Computed values

OTeZr [P63mc]; r2SCAN+D3(BJ); computed band gap 0.0 eV
Au2Mg3Y3 [P-62m]; DFT (PBEsol); formation energy -0.5 eV per atom
IrNb9 [C2/m]; PET-OMat-S (machine-learned potential); volume 18 Å³ per atom
Mo5Nb2 [C2/m], +3% biaxial (001) strain at constant perpendicular cell length; DFT (PBEsol); computed band gap 0.0 eV
AlAs4BIn2 [Amm2]; PET-MAD-S 1.6 (machine-learned potential); elastic Debye temperature 312.6 K
AuO2Sc [R-3m]; r2SCAN meta-GGA; formation energy -2.4 eV per atom
CdO7Si2Zr [C2]; MACE-MPA-0 (machine-learned potential) (remark: without LO-TO splitting); highest zone-center phonon frequency 1014 cm⁻¹
NpSe [Fm-3m]; DFT (PBEsol); net magnetic moment 2.1 μB per atom
NiPt7Sn [Imm2]; MACE-MPA-0 (machine-learned potential); shear modulus (Hill average) 48.59 GPa; Young's modulus (Hill average) 135.7 GPa; Poisson's ratio (Hill average) 0.397; longitudinal speed of sound in a polycrystal 3.950 km/s; transverse speed of sound in a polycrystal 1.635 km/s; elastic Debye temperature 220.1 K
Ba2InO6Sb [P4/mmm]; MACE-MPA-0 (machine-learned potential); lowest optical phonon at the zone centre (negative if imaginary) 81.51 cm⁻¹
IrCuS4 [P2/m]; DFT (PBEsol); lowest optical phonon at the zone centre (negative if imaginary) 88.95 cm⁻¹
BIn4P4Sb [Imm2]; HSE06 hybrid DFT; computed band gap 0.0 eV